Computed values

Formula	Symmetry	Case	Method	Remark	Result
adsorbate-free m-HfO<sub>2</sub>(001)	-	etch step NF3(g) → F (on 2 Hf) + NF2 (on 1 Hf) (NF3 breaking its N-F bond), in-plane supercell area: 1.06 nm2	transition-state theory on RPBE//r²SCAN+rVV10	not checked against measurements; the surface is metastable, as it has a lower form	log10(rate/s⁻¹) per free site, from the gas at 1 Torr and 25 °C -5.5; log10(rate/s⁻¹) per free site, from the gas at 1 Torr and 250 °C -2.3; log10(rate/s⁻¹) per free site, from the gas at 1 Torr and 600 °C -0.3
Mo	Im-3m	free-standing 1.73 nm thick (100) film, 11 atomic layers, 300 K, current along [011]	PBEsol + non-self-consistent spin-orbit coupling on rescaled r²SCAN geometries	not checked against measurements	ballistic conductance per unit width for a Fermi level shift of -0.2 eV 16.5 G₀/nm; ballistic conductance per unit width for a Fermi level shift of -0.1 eV 17.1 G₀/nm; ballistic conductance per unit width for a Fermi level shift of +0.1 eV 19.7 G₀/nm; ballistic conductance per unit width for a Fermi level shift of +0.2 eV 21.0 G₀/nm
W_Pt in free-standing monolayer 1T-PtSe<sub>2</sub>	-	-	rev-vdW-DF2	a lower bound, as the guest's own compounds aren't counted; not checked against measurements	formation energy of the neutral defect under Pt-rich conditions, with μ_W referenced to bcc W 1.43 eV; formation energy of the neutral defect under Se-rich conditions, with μ_W referenced to bcc W 0.55 eV
amorphous indium gallium zinc oxide with an atomic ratio of In:Ga:Zn = 1:3:2	-	O atom (bonded to 3 Ga; 3.77 Å from the defect) at interstitial H (charge -1; as a hydroxyl; nearest metals Ga at 2.3 Å, Zn at 2.5 Å, Ga at 2.8 Å, Zn at 2.8 Å and Ga at 2.9 Å)	HSE06 on r²SCAN geometries	such values missed their lab check; a learned potential made the glass; metals trap two of the electrons, and in HSE06 such forms are almost never as stable as charge +1	NQCC C_Q for ¹⁷O 5.49 MHz
free-standing Hf<sub>0.5</sub>Zr<sub>0.5</sub>O<sub>2</sub> slab (parent phase: polar orthorhombic Pca21, orientation: (101), cation layers: 6)	-	[001] polar axis, Hf and Zr on alternating atomic planes, pristine surfaces	LDA on r²SCAN+rVV10 geometries	not checked against measurements	energy of the parent bulk crystal relative to the bulk monoclinic (P21/c) phase 43.3 meV per cation; vacuum level difference between the polar faces (positive minus negative) -0.81 eV
an isolated pair of neutral P and Sn atoms	-	lowest electronic state found, head-on collision, by centre-of-mass energy	scalar-relativistic LDA	not checked against measurements	distance of closest approach at 1000 eV 0.559 Å; distance of closest approach at 3000 eV 0.3785 Å
amorphous TiO<sub>2</sub> surface with an OH density of 4.1 nm⁻²	-	reaction O-[C3H9Si]* + Ru(EtCp)2 → O-Ru(EtCp)* + [C3H9Si]EtCp (Ru(EtCp)2 = bis(ethylcyclopentadienyl)ruthenium) at a full inhibitor layer of (dimethylamino)trimethylsilane (bound by SiMe3(NMe2) + H* → SiC3H9* + C2H7N; 3.4 per nm²), 1.46 nm² periodic slab model	HSE06-D3(BJ)//r²SCAN+rVV10	not checked against measurements; one patch of a glass that a learned potential made	ΔE<sub>r</sub> for forming the adsorbed products from the non-interacting reactants 2.81 eV; ΔE, separated reactants → separated products 3.69 eV
Cu	Fm-3m, No. 225	substitutional Ag on the Cu site at the (111) intrinsic stacking fault	RPBE on r²SCAN geometries	not checked against measurements	segregation energy at the site closest to the fault plane (negative = bound) -0.013 eV
gaseous NbF3	-	name: niobium trifluoride	binary-encounter-Bethe (BEB) theory on Hartree-Fock orbitals with an ωB97M-V threshold	not checked against measurements; Hartree-Fock's electronic state may differ from DFT's; a ground state's spin is unsure	rate coefficient for ionization by electron impact (Maxwell–Boltzmann distribution, k_BT_e = 2 eV) 1.4e-16 m³/s; rate coefficient for ionization by electron impact (Maxwell–Boltzmann distribution, k_BT_e = 3 eV) 9.7e-16 m³/s; rate coefficient for ionization by electron impact (Maxwell–Boltzmann distribution, k_BT_e = 5 eV) 6e-15 m³/s; rate coefficient for ionization by electron impact (Maxwell–Boltzmann distribution, k_BT_e = 10 eV) 3.4e-14 m³/s
CH<sub>3</sub>C adsorbed on Ru/Si-terminated CsCl-type RuSi(110)	-	periodic surface cell of 0.97 square nanometres	optB88-vdW//rev-vdW-DF2	not checked against measurements	mean reaction energy per adsorbate for forming the adlayer from CH<sub>4</sub>(g) and H<sub>2</sub>(g), at 9.3 nm⁻² 2.27 eV; mean reaction energy per adsorbate for forming the adlayer from CH<sub>4</sub>(g) and H<sub>2</sub>(g), at 10.3 nm⁻² 2.46 eV
dried a-SiO<sub>2</sub> substrate with strained Si exposed at the surface and free OH at 1.4 groups/nm²	-	reaction GeH4 → GeH3* + H* (with the H going to the surface's O, opening one of the surface's Si-O bonds), 1.45 nm² periodic slab model	HSE06-D3(BJ)//r²SCAN+rVV10	not checked against measurements; one patch of a glass that a learned potential made; the slab has a lower form	ΔE<sub>r</sub> for forming the adsorbed products from the non-interacting reactants -1.27 eV
monoclinic ZrO<sub>2</sub>	P2<sub>1</sub>/c, No. 14	nearest-neighbor F<sub>O</sub>–H<sub>i</sub> pair, charge +1, spin 1/2, on the O site with 3 Zr at a mean 2.09 Å, about C1 symmetry, nucleus: Zr with 7 O at 2.08 to 2.25 Å, 3.25 Å from the atom with the most spin	r²SCAN on HSE06 geometries	hardly checked against measurements for such a metal; this charge is never the stable one; much of the isotropic part may be the PAW potential's error; the isotropic part is numerically unsure by about 3 MHz; the orbital term is left out, and may be large; the isotropic part lacks core polarization; in a test radical the isotropic part was over 25% off the all-electron value	isotropic component of the ⁹¹Zr hyperfine tensor 21.7 MHz
amorphous In-Ga-Zn oxide (In:Ga:Zn = 3:1:1)	-	Zn atom (bonded to 5 O at 1.98 to 2.11 Å), defect-free, quenched sample 2	LAK on r²SCAN geometries	such values missed their lab check; a learned potential made the glass	QCC C_Q for Zn-67 17.0 MHz
zinc-blende ZnSe	-	Al<sub>Zn</sub> defect, best-case growth conditions for incorporation, μ_Al = -0.07 eV and μ_Zn = 0 eV with the elemental standard states as zero	r²SCAN with HSE06 band edges	not checked against measurements	defect formation energy of the +1 charge state for E<sub>F</sub> at the valence band edge -1.53 eV; formation energy ΔE<sub>f</sub> with the Fermi level at the center of the bandgap -0.32 eV
Si(100)-(2×1) surface with every surface dimer terminated by one F per atom	-	etch step (*Ge)SiF3 → *GeF + SiF2(g) (SiF2 leaving; once the site has reacted with 2 F2; Ge in place of two of the site's Si neighbours), in-plane supercell area: 1.18 nm2	r²SCAN+rVV10	other bonds change too; the saddle covers only part of the step	zero-point correction to the activation barrier -0.07 eV
undercoordinated In with one dangling bond, two bonds to As and one to O near the interface of HfO<sub>2</sub>-capped, In-terminated InAs(001)	-	0.3 Å into the InAs from interface 1, the upper cation-terminated (001) face of InAs against HfO2, total charge 0, reaction: In• + H2O → In-OH + H	r²SCAN+rVV10	one path at one site in one model; the released atom ends up bonded, not free; an end point may not be fully relaxed; not checked against measurements	initial-state energy relative to the isolated neutral dangling bond and gas-phase H<sub>2</sub>O -0.72 eV
the reaction AlH(N(CH3)3)* → AlH* + N(CH3)3* on Al-terminated Al3Ti(110)	-	-	rev-vdW-DF2	this method missed its lab check	reaction barrier measured from the adsorbed reactant 0.52 eV
zinc-blende GaAs	-	Pd<sub>Ga</sub> defect, best-case growth conditions for incorporation, μ_Pd = -0.62 eV and μ_Ga = -0.7 eV with the elemental standard states as zero	r²SCAN with HSE06 band edges	the defect may not keep this charge in a larger cell; not checked against measurements	defect formation energy of the -3 charge state for E<sub>F</sub> at the valence band edge 5.43 eV
α-Ga<sub>2</sub>O<sub>3</sub>	-	O vacancy, q = +2, w/o free-carrier scattering, directional avg.	PBEsol (partly with r²SCAN force constants) + T-matrix and Boltzmann transport	the same calculation in r2SCAN missed its lab check on dopants that give free carriers; the defect's scattering is probably a little low; the change in the bonds probably reaches beyond the atoms calculated; a lower structure may have been missed; this charge state may not be the stable one	defect density threshold for 10% suppression of κ<sub>ph</sub> at T = 300 K 6.4e+19 cm^-3; defect density threshold for 50% suppression of κ<sub>ph</sub> at T = 300 K 9.1e+20 cm^-3
W	Im-3m	free-standing 1.79 nm thick (110) film, 8 atomic layers	PBEsol on rescaled r²SCAN geometries	not checked against measurements	energy per atom relative to the bulk crystal at 0 K 0.393 eV per atom; surface excess energy based on nominal area at 0 K 3.58 J m-2
amorphous indium gallium zinc oxide with an atomic ratio of In:Ga:Zn = 1:1:4	-	Zn atom (neighbours O at 1.84, 1.88 and 1.90 Å; nearest metal Zn at 2.79 Å; 2.88 Å from the defect) at interstitial H (charge +1; as a hydroxyl; nearest metals Zn at 2.3 Å, Ga at 2.5 Å, Zn at 2.5 Å, In at 2.6 Å and Zn at 2.9 Å)	DFT (r2SCAN)	such values missed their lab check; a learned potential made the glass; includes a lasting rearrangement of the glass	QCC C_Q for Zn-67 56.7 MHz; quadrupolar asymmetry parameter η<sub>Q</sub> 0.31
gas-phase dissociation n-C4F9⁺ → CF3CF2CF2CF⁺ (rearranged) + F	-	parent molecule: nonafluorobutyl radical	ωB97M-V//ωB97X-D3(BJ)	not checked against measurements	dissociation energy D_0 5.31 eV
amorphous Al<sub>2</sub>O<sub>3</sub> surface with an OH density of 7.2 nm⁻²	-	reaction O-[C3H9Si]* + AlMe2(OiPr) → O-AlMe(OiPr)* + [C3H9Si]Me (AlMe2(OiPr) = isopropoxodimethylaluminium) at a full inhibitor layer of (dimethylamino)trimethylsilane (bound by SiMe3(NMe2) + H* → SiC3H9* + C2H7N; 2.7 per nm²), 1.11 nm² supercell, gas pressure 10 Pa	transition-state theory on ωB97M-V//r²SCAN+rVV10	not checked against measurements; one patch of a glass that a learned potential made; the slab has a lower form; with estimated vibrations	log10(k/s⁻¹) from the adsorbed state at 250 °C -1.9
wurtzite GaN alloyed with Sc at 16.7% of cation sites, with Sc filling contiguous (0001) planes in turn	-	Ga<sub>40</sub>Sc<sub>8</sub>N<sub>48</sub> cell relaxed to zero stress, spatially uniform P reversal passing through the layered hexagonal configuration	DFT (PBEsol)	the same calculation in r2SCAN+rVV10 missed its lab check; real films switch at far lower fields	intrinsic coercive field from max. dE/dP along the path, forward switching 35.6 MV/cm; intrinsic coercive field from max. dE/dP along the path, backward switching 35.7 MV/cm